compound, symmetry, system, method, remark, result
hcp Ru, -, -, PBEsol, not checked against measurements, "ρ₀λ product along a (constant mean free path approximation) 5.11 ×10⁻¹⁶ Ω m²; ρλ along the c axis at constant λ 3.78 ×10⁻¹⁶ Ω m²; product of bulk resistivity and electron mean free path, averaged over current directions, with constant mean free path 4.58 ×10⁻¹⁶ Ω m²"
gaseous InOI⁺, -, "doublet, rearranged, cation of: iodooxoindium", ωB97X-D3(BJ), -, r(In-O) 2.301 Å; r(In-I) 4.141 Å; bond angle ∠(I–In–O) 2 °
InAs (F-43m) with Be on 3.12% of the In sites (5.6×10²⁰ cm⁻³), -, "periodic array of neutral dopants, at the undoped r2SCAN+rVV10 lattice, no spin-orbit coupling", TASK on r2SCAN geometries, not checked against measurements, depth of EF below the valence-band edge for rigid undoped-host bands with the same hole count 0.188 eV; density of states at the Fermi energy for a rigid-band model of the pristine host with equal hole density 4.5e+21 per eV per cm³
Al at the coincidence interface between Cu(111) and bilayer graphene, -, "substituting on the most compressed Cu site, one solute atom per 0.66 nm², matched at 12:13 surface cells, rotated by 16.1°, graphene strained by -1.5% and -1.5%", r2SCAN+rVV10, "not checked against measurements; an idealized interface, with no sites tried inside the graphene", segregation energy relative to a substitutional site in bulk Cu (negative = favorable segregation) 0.09 eV
OSG network (SiCOH) of composition Si30C10O55H30 with a third as many CH3 groups as silicon atoms, -, "reaction Si-CH3 + H2O → Si-OH + CH4 of one molecule with one Si-CH3 bond, one site picked for a low-lying TS, d(Si–C) = 1.83 Å, attacked Si bound to 3 O + 1 C, leaving C to 3 H + 1 Si, ∠Si–C–X = 109°, 111°, 113°", r2SCAN+rVV10, not checked against measurements; the glass is a bond-switching model, energy of the molecular precursor state relative to the gas-phase molecule plus the empty glass -0.37 eV
gaseous ethylene (C2H4), -, "C atom (bonded to 2 H and C; one of 2 alike), one molecule in free space", PBEsol ΔSCF on r2SCAN+rVV10 geometries, -, "C 1s ionization potential (IP, relative to vacuum, aligned to one experimental line) 290.93 eV; C 1s XPS peak shift in binding energy, referenced to C with 4 bonded H neighbours in CH4 vapour 0.09 eV"
aqueous cleavage of the Sb-O bond of Sb(OH)2-OSb(OH)2 (a cluster model of the native oxide of a III-V compound of Sb) by HCl, -, "explicit solvation by 3 extra waters, 1 molar etchant in preassociated form, associative channel", ωB97M-V/SMD//B3LYP-D4, this method missed its lab check, "electronic complexation energy (reactant complex minus separated reactants) -67.0 kJ/mol; relative electronic energy of TS1 (Sb–Cl formation and H transfer, separated reactants set to zero) -45.3 kJ/mol; relative electronic energy of the first intermediate (adduct, separated reactants = 0) -54.7 kJ/mol; electronic energy of the second transition state (hydrogen transfer) with respect to the isolated reactants -43.1 kJ/mol; electronic energy of the second intermediate (adduct) relative to the isolated reactants -69.8 kJ/mol; electronic energy of the product complex relative to the isolated reactants -65.3 kJ/mol"
polar orthorhombic (Pca21) HfO2 with N on 1.56% of the anion sites and F on 1.56% of the anion sites, -, "stress-free, Hf32O62NF cell, single domain, axis 1 the long one and 3 along the polarization as counted from fluorite", LDA, not checked against measurements, piezoelectric coefficient e33 -1.34 C m⁻²; piezoelectric coefficient e31 -1.23 C m⁻²; piezoelectric coefficient e32 -1.32 C m⁻²; piezoelectric coefficient e15 -0.17 C m⁻²; piezoelectric coefficient e24 0.68 C m⁻²
otherwise clean Si(001)-2×1, -, "reaction SnH2* → SnH* + H* (decomposition of an adsorbed fragment; the group's H moves to a surface Si atom that is two bonds from its site) bridging the two atoms of one dimer (Si and Si), 2.36 nm² cell", r2SCAN+rVV10, not checked against measurements; the path was followed in a higher electronic state, reaction energy (ΔE_rxn) -0.69 eV
O-atom transfer MoO2Cl2(g) + CO(g) → MoOCl2(g) + CO2(g), -, -, transition-state theory with Eckart tunneling on PW6B95-D3(BJ)//ωB97X-D3(BJ), "the same calculation in ωB97M-V missed its lab check on rates; needs a change of spin, so may be far slower", log10 of the high-pressure rate constant k∞ (cm³ molecule⁻¹ s⁻¹) on the singlet potential energy surface at T = 100 °C -30.1; log10 of the high-pressure rate constant k∞ (cm³ molecule⁻¹ s⁻¹) on the singlet potential energy surface at T = 200 °C -26.6; log10 of the high-pressure rate constant k∞ (cm³ molecule⁻¹ s⁻¹) on the singlet potential energy surface at T = 300 °C -24.3; log10 of the high-pressure rate constant k∞ (cm³ molecule⁻¹ s⁻¹) on the singlet potential energy surface at T = 400 °C -22.7
cubic C(111) surface, Fd-3m, "slab thickness 18.5 Å, 1×1 surface unit cell, geometry optimized, interplanar distance at the cut 1.54 Å, uppermost C atom", r²SCAN, -, z − z_bulk (z along the outward surface normal) -0.07 Å; in-plane displacement from the bulk position 0.00 Å; net Bader charge -0.02 e; d_min(C-C) 1.496 Å; local magnetic moment 0.52 μB
gas-phase reaction WCl5 + H2 → WHCl4 + HCl, -, -, ωB97M(2)//PBE0-D3(BJ), not checked against measurements; spin-orbit coupling is treated only roughly, "enthalpy of activation at 298 K (one step, relative to separated reactants) 109.2 kJ/mol"
gas-phase reaction SnH3(OMe) → SnH2 + MeOH, -, -, PBE0-D3(BJ), -, "imaginary frequency of the transition state (absolute value) 1358 1/cm; dTS(Sn-H), breaking bond 1.764 Å; dTS(Sn-O), breaking bond 2.156 Å; dTS(O-H), forming bond 1.487 Å"
"As-doped 4H-SiC (P6₃mc, 1.3×10²¹ cm⁻³, 2.78% of Si sites substituted)", -, "ordered neutral k-site dopants, 4 C neighbors, undoped-host lattice (r2SCAN), site sym. 3m, w/o SOC", HSE06 on r2SCAN geometries, "not checked against measurements; another form is close in energy, and other methods may prefer it", n/ND 1
an isolated pair of neutral Ar and Sr atoms, -, "lowest electronic state found, relative to the separate atoms", scalar-relativistic Hartree-Fock, not checked against measurements, V(r = 2 Å) 5.751 eV; V(r = 2.2 Å) 3.077 eV; V(r = 2.4 Å) 1.726 eV; V(r = 2.6 Å) 1.046 eV; V(r = 2.8 Å) 0.694 eV; V(r = 3 Å) 0.497 eV
β-Si3N4, -, "point defect Li_i, charge state +1", PBEsol, -, Li–N interatomic distance (6 closest N neighbours) 2.45 Å